Relaxed structures from a DFT study of IrCl3 adsorbed on Ir(111) precovered with 11.6 Al per nm²

They can include metastable forms and reference structures, such as a clean host or a free molecule. Learned potentials proposed many of the starting structures, and made any amorphous part.

A slab (Al12Cl3Ir97), relaxed in rev-vdW-DF2 with the first 64 atoms held:
112
Lattice="10.9144 0 0 -5.4572 9.4522 0 0 0 32.5" pbc="T T F"
Ir 1.364 0.788 6
Ir 4.093 0.788 6
Ir 6.822 0.788 6
Ir 9.55 0.788 6
Ir 0 3.151 6
Ir 2.729 3.151 6
Ir 5.457 3.151 6
Ir 8.186 3.151 6
Ir -1.364 5.514 6
Ir 1.364 5.514 6
Ir 4.093 5.514 6
Ir 6.822 5.514 6
Ir -2.729 7.877 6
Ir 0 7.877 6
Ir 2.729 7.877 6
Ir 5.457 7.877 6
Ir 0 0 8.228
Ir 2.729 0 8.228
Ir 5.457 0 8.228
Ir 8.186 0 8.228
Ir -1.364 2.363 8.228
Ir 1.364 2.363 8.228
Ir 4.093 2.363 8.228
Ir 6.822 2.363 8.228
Ir -2.729 4.726 8.228
Ir 0 4.726 8.228
Ir 2.729 4.726 8.228
Ir 5.457 4.726 8.228
Ir -4.093 7.089 8.228
Ir -1.364 7.089 8.228
Ir 1.364 7.089 8.228
Ir 4.093 7.089 8.228
Ir 0 1.575 10.456
Ir 2.729 1.575 10.456
Ir 5.457 1.575 10.456
Ir 8.186 1.575 10.456
Ir -1.364 3.938 10.456
Ir 1.364 3.938 10.456
Ir 4.093 3.938 10.456
Ir 6.822 3.938 10.456
Ir -2.729 6.301 10.456
Ir 0 6.301 10.456
Ir 2.729 6.301 10.456
Ir 5.457 6.301 10.456
Ir -4.093 8.665 10.456
Ir -1.364 8.665 10.456
Ir 1.364 8.665 10.456
Ir 4.093 8.665 10.456
Ir 1.364 0.788 12.684
Ir 4.093 0.788 12.684
Ir 6.822 0.788 12.684
Ir 9.55 0.788 12.684
Ir 0 3.151 12.684
Ir 2.729 3.151 12.684
Ir 5.457 3.151 12.684
Ir 8.186 3.151 12.684
Ir -1.364 5.514 12.684
Ir 1.364 5.514 12.684
Ir 4.093 5.514 12.684
Ir 6.822 5.514 12.684
Ir -2.729 7.877 12.684
Ir 0 7.877 12.684
Ir 2.729 7.877 12.684
Ir 5.457 7.877 12.684
Ir -1.352 2.364 14.898
Ir 1.358 2.358 14.879
Ir 4.093 2.362 14.903
Ir 6.818 2.362 14.887
Ir 0.005 4.72 14.892
Ir 2.735 4.727 14.894
Ir 5.459 4.728 14.904
Ir 8.181 4.719 14.894
Ir -4.09 7.085 14.895
Ir -1.368 7.096 14.867
Ir 1.383 7.115 14.921
Ir 4.101 7.085 14.902
Ir -5.453 9.449 14.881
Ir 0.012 9.447 14.915
Ir 2.742 9.446 14.906
Ir -2.724 9.45 14.896
Ir 2.704 1.586 17.128
Ir 8.209 1.586 17.081
Ir 1.376 3.939 17.135
Ir 4.076 3.943 17.147
Ir -2.707 6.282 17.137
Ir 0.011 6.306 17.062
Ir -4.096 8.681 17.113
Ir -0.002 1.565 17.211
Ir 5.458 1.567 17.163
Ir -1.351 3.934 17.166
Ir 6.82 3.918 17.172
Ir 2.715 6.284 17.186
Ir 5.457 6.304 17.185
Ir -1.355 8.639 17.174
Ir 4.136 8.646 17.161
Ir 1.424 8.676 17.259
Al 9.424 0.733 19.148
Al 0.07 3.172 19.137
Al 1.224 5.568 19.142
Al -4.1 7.162 19.136
Al 2.563 0.09 19.178
Al 6.922 2.126 19.186
Al 3.982 2.413 19.167
Al 8.195 4.619 19.191
Al 5.21 4.84 19.213
Al -1.24 6.909 19.173
Al 3.124 7.581 19.244
Al -0.094 9.373 19.196
Ir 1.988 9.422 20.391
Cl 4.218 6.187 20.923
Cl -0.275 1.858 20.953
Cl 7.77 0.179 22.595

A slab (Al12Cl3Ir97), relaxed in rev-vdW-DF2 with the first 64 atoms held:
112
Lattice="10.9144 0 0 -5.4572 9.4522 0 0 0 32.5" pbc="T T F"
Ir 1.364 0.788 6
Ir 4.093 0.788 6
Ir 6.822 0.788 6
Ir 9.55 0.788 6
Ir 0 3.151 6
Ir 2.729 3.151 6
Ir 5.457 3.151 6
Ir 8.186 3.151 6
Ir -1.364 5.514 6
Ir 1.364 5.514 6
Ir 4.093 5.514 6
Ir 6.822 5.514 6
Ir -2.729 7.877 6
Ir 0 7.877 6
Ir 2.729 7.877 6
Ir 5.457 7.877 6
Ir 0 0 8.228
Ir 2.729 0 8.228
Ir 5.457 0 8.228
Ir 8.186 0 8.228
Ir -1.364 2.363 8.228
Ir 1.364 2.363 8.228
Ir 4.093 2.363 8.228
Ir 6.822 2.363 8.228
Ir -2.729 4.726 8.228
Ir 0 4.726 8.228
Ir 2.729 4.726 8.228
Ir 5.457 4.726 8.228
Ir -4.093 7.089 8.228
Ir -1.364 7.089 8.228
Ir 1.364 7.089 8.228
Ir 4.093 7.089 8.228
Ir 0 1.575 10.456
Ir 2.729 1.575 10.456
Ir 5.457 1.575 10.456
Ir 8.186 1.575 10.456
Ir -1.364 3.938 10.456
Ir 1.364 3.938 10.456
Ir 4.093 3.938 10.456
Ir 6.822 3.938 10.456
Ir -2.729 6.301 10.456
Ir 0 6.301 10.456
Ir 2.729 6.301 10.456
Ir 5.457 6.301 10.456
Ir -4.093 8.665 10.456
Ir -1.364 8.665 10.456
Ir 1.364 8.665 10.456
Ir 4.093 8.665 10.456
Ir 1.364 0.788 12.684
Ir 4.093 0.788 12.684
Ir 6.822 0.788 12.684
Ir 9.55 0.788 12.684
Ir 0 3.151 12.684
Ir 2.729 3.151 12.684
Ir 5.457 3.151 12.684
Ir 8.186 3.151 12.684
Ir -1.364 5.514 12.684
Ir 1.364 5.514 12.684
Ir 4.093 5.514 12.684
Ir 6.822 5.514 12.684
Ir -2.729 7.877 12.684
Ir 0 7.877 12.684
Ir 2.729 7.877 12.684
Ir 5.457 7.877 12.684
Ir 5.455 0 14.887
Ir -1.349 2.354 14.883
Ir 1.371 2.358 14.891
Ir 4.098 2.355 14.9
Ir 6.815 2.356 14.878
Ir -2.731 4.731 14.877
Ir 0.011 4.737 14.912
Ir 2.728 4.727 14.87
Ir 5.466 4.731 14.893
Ir -4.087 7.084 14.91
Ir -1.372 7.096 14.904
Ir 1.366 7.081 14.91
Ir 4.106 7.082 14.898
Ir -5.45 9.449 14.876
Ir -2.715 9.443 14.92
Ir 2.739 9.442 14.905
Ir 8.205 1.572 17.088
Ir -1.341 3.919 17.083
Ir 6.841 3.917 17.139
Ir 4.072 3.952 17.094
Ir 1.405 8.646 17.118
Ir -4.112 8.682 17.133
Ir 0.006 1.571 17.173
Ir 2.712 1.595 17.153
Ir 5.474 1.581 17.199
Ir 1.374 3.939 17.172
Ir -2.733 6.274 17.182
Ir 0 6.299 17.183
Ir 2.738 6.286 17.156
Ir 5.443 6.307 17.202
Ir -1.341 8.665 17.226
Ir 4.114 8.665 17.167
Al 5.347 4.73 19.136
Al 0.198 9.395 19.121
Al 2.571 0.101 19.171
Al 9.466 0.823 19.186
Al 6.967 2.302 19.187
Al 3.9 2.534 19.166
Al -0.036 3.178 19.187
Al -2.578 4.569 19.161
Al 1.341 5.533 19.197
Al -1.447 7.036 19.195
Al 6.703 7.243 19.184
Al 2.758 7.857 19.168
Ir -2.62 8.055 21.086
Cl 5.991 7.491 21.34
Cl -0.362 8.811 21.266
Cl -2.364 7.538 23.362

A slab (Al12Cl3Ir97), relaxed in rev-vdW-DF2 with the first 64 atoms held:
112
Lattice="10.9144 0 0 -5.4572 9.4522 0 0 0 32.5" pbc="T T F"
Ir 1.364 0.788 6
Ir 4.093 0.788 6
Ir 6.822 0.788 6
Ir 9.55 0.788 6
Ir 0 3.151 6
Ir 2.729 3.151 6
Ir 5.457 3.151 6
Ir 8.186 3.151 6
Ir -1.364 5.514 6
Ir 1.364 5.514 6
Ir 4.093 5.514 6
Ir 6.822 5.514 6
Ir -2.729 7.877 6
Ir 0 7.877 6
Ir 2.729 7.877 6
Ir 5.457 7.877 6
Ir 0 0 8.228
Ir 2.729 0 8.228
Ir 5.457 0 8.228
Ir 8.186 0 8.228
Ir -1.364 2.363 8.228
Ir 1.364 2.363 8.228
Ir 4.093 2.363 8.228
Ir 6.822 2.363 8.228
Ir -2.729 4.726 8.228
Ir 0 4.726 8.228
Ir 2.729 4.726 8.228
Ir 5.457 4.726 8.228
Ir -4.093 7.089 8.228
Ir -1.364 7.089 8.228
Ir 1.364 7.089 8.228
Ir 4.093 7.089 8.228
Ir 0 1.575 10.456
Ir 2.729 1.575 10.456
Ir 5.457 1.575 10.456
Ir 8.186 1.575 10.456
Ir -1.364 3.938 10.456
Ir 1.364 3.938 10.456
Ir 4.093 3.938 10.456
Ir 6.822 3.938 10.456
Ir -2.729 6.301 10.456
Ir 0 6.301 10.456
Ir 2.729 6.301 10.456
Ir 5.457 6.301 10.456
Ir -4.093 8.665 10.456
Ir -1.364 8.665 10.456
Ir 1.364 8.665 10.456
Ir 4.093 8.665 10.456
Ir 1.364 0.788 12.684
Ir 4.093 0.788 12.684
Ir 6.822 0.788 12.684
Ir 9.55 0.788 12.684
Ir 0 3.151 12.684
Ir 2.729 3.151 12.684
Ir 5.457 3.151 12.684
Ir 8.186 3.151 12.684
Ir -1.364 5.514 12.684
Ir 1.364 5.514 12.684
Ir 4.093 5.514 12.684
Ir 6.822 5.514 12.684
Ir -2.729 7.877 12.684
Ir 0 7.877 12.684
Ir 2.729 7.877 12.684
Ir 5.457 7.877 12.684
Ir 9.552 2.347 14.894
Ir 1.36 2.359 14.897
Ir 4.096 2.355 14.876
Ir 6.817 2.366 14.9
Ir 0.011 4.728 14.884
Ir 2.738 4.733 14.881
Ir 5.454 4.728 14.878
Ir 8.178 4.733 14.876
Ir -4.093 7.096 14.896
Ir -1.372 7.092 14.896
Ir 1.379 7.091 14.892
Ir 4.101 7.089 14.935
Ir -5.452 9.442 14.914
Ir -2.729 9.445 14.89
Ir 0.011 9.444 14.898
Ir 2.738 9.446 14.906
Ir 2.722 1.589 17.103
Ir 8.18 1.581 17.145
Ir -1.352 3.932 17.078
Ir 1.369 3.934 17.132
Ir 4.092 3.921 17.101
Ir 6.827 3.956 17.135
Ir 0.009 6.3 17.11
Ir 5.479 6.278 17.145
Ir 1.402 8.644 17.129
Ir 0.014 1.592 17.179
Ir 5.464 1.568 17.172
Ir -2.731 6.289 17.16
Ir -4.081 8.663 17.186
Ir -1.342 8.655 17.175
Ir 2.719 6.267 17.298
Ir 4.118 8.692 17.34
Al 2.642 0.107 19.138
Al 0.004 3.209 19.129
Al -2.617 4.66 19.149
Al 9.473 0.987 19.167
Al 3.962 2.447 19.171
Al 6.836 2.428 19.159
Al 4.354 5.247 19.163
Al 1.187 5.503 19.168
Al -1.322 7.006 19.165
Al 5.635 7.704 19.155
Al 2.758 7.877 19.234
Al 0.148 9.373 19.195
Ir 3.988 6.715 21
Cl 9.237 0.757 21.322
Cl 1.857 5.821 21.396
Cl 6.171 7.48 21.378

A slab (Al12Cl3Ir97), relaxed in rev-vdW-DF2 with the first 64 atoms held:
112
Lattice="10.9144 0 0 -5.4572 9.4522 0 0 0 32.5" pbc="T T F"
Ir 1.364 0.788 6
Ir 4.093 0.788 6
Ir 6.822 0.788 6
Ir 9.55 0.788 6
Ir 0 3.151 6
Ir 2.729 3.151 6
Ir 5.457 3.151 6
Ir 8.186 3.151 6
Ir -1.364 5.514 6
Ir 1.364 5.514 6
Ir 4.093 5.514 6
Ir 6.822 5.514 6
Ir -2.729 7.877 6
Ir 0 7.877 6
Ir 2.729 7.877 6
Ir 5.457 7.877 6
Ir 0 0 8.228
Ir 2.729 0 8.228
Ir 5.457 0 8.228
Ir 8.186 0 8.228
Ir -1.364 2.363 8.228
Ir 1.364 2.363 8.228
Ir 4.093 2.363 8.228
Ir 6.822 2.363 8.228
Ir -2.729 4.726 8.228
Ir 0 4.726 8.228
Ir 2.729 4.726 8.228
Ir 5.457 4.726 8.228
Ir -4.093 7.089 8.228
Ir -1.364 7.089 8.228
Ir 1.364 7.089 8.228
Ir 4.093 7.089 8.228
Ir 0 1.575 10.456
Ir 2.729 1.575 10.456
Ir 5.457 1.575 10.456
Ir 8.186 1.575 10.456
Ir -1.364 3.938 10.456
Ir 1.364 3.938 10.456
Ir 4.093 3.938 10.456
Ir 6.822 3.938 10.456
Ir -2.729 6.301 10.456
Ir 0 6.301 10.456
Ir 2.729 6.301 10.456
Ir 5.457 6.301 10.456
Ir -4.093 8.665 10.456
Ir -1.364 8.665 10.456
Ir 1.364 8.665 10.456
Ir 4.093 8.665 10.456
Ir 1.364 0.788 12.684
Ir 4.093 0.788 12.684
Ir 6.822 0.788 12.684
Ir 9.55 0.788 12.684
Ir 0 3.151 12.684
Ir 2.729 3.151 12.684
Ir 5.457 3.151 12.684
Ir 8.186 3.151 12.684
Ir -1.364 5.514 12.684
Ir 1.364 5.514 12.684
Ir 4.093 5.514 12.684
Ir 6.822 5.514 12.684
Ir -2.729 7.877 12.684
Ir 0 7.877 12.684
Ir 2.729 7.877 12.684
Ir 5.457 7.877 12.684
Ir 5.462 0.006 14.903
Ir -1.357 2.351 14.879
Ir 1.372 2.366 14.875
Ir 4.096 2.365 14.884
Ir 6.814 2.372 14.892
Ir 0.012 4.726 14.887
Ir 2.742 4.721 14.909
Ir 5.465 4.727 14.903
Ir 8.176 4.733 14.894
Ir -4.086 7.089 14.895
Ir -1.371 7.083 14.901
Ir 1.369 7.095 14.889
Ir 4.099 7.086 14.904
Ir -2.725 9.446 14.896
Ir 2.731 9.435 14.91
Ir 5.456 9.435 14.901
Ir -0.001 1.576 17.118
Ir 2.706 1.586 17.11
Ir 8.202 1.567 17.088
Ir -1.342 3.92 17.077
Ir 0.019 6.291 17.105
Ir 5.462 6.301 17.138
Ir -1.348 8.661 17.138
Ir 5.465 1.588 17.194
Ir 1.355 3.92 17.191
Ir 4.102 3.938 17.17
Ir 6.839 3.931 17.16
Ir 2.716 6.297 17.161
Ir -4.1 8.69 17.152
Ir 1.367 8.657 17.185
Ir -2.713 6.285 17.269
Ir 4.102 8.67 17.261
Al 4.237 5.492 19.084
Al 6.667 7.168 19.116
Al 5.489 0.011 19.202
Al 2.644 0.092 19.152
Al 9.538 0.862 19.157
Al 6.986 2.309 19.174
Al 3.856 2.489 19.151
Al -0.066 3.115 19.17
Al -2.539 4.577 19.171
Al 1.214 5.459 19.213
Al -1.196 7.034 19.189
Al 2.67 7.876 19.203
Ir 2.815 5.878 20.941
Cl 3.204 3.569 21.198
Cl 6.239 6.625 21.187
Cl 2.57 8.116 21.54
